Calculated properties

Formula  Symmetry  Theory  Calculated bandgap energy [eV]
As2BaGe  I-42d  r2SCAN+D3(BJ)  0.35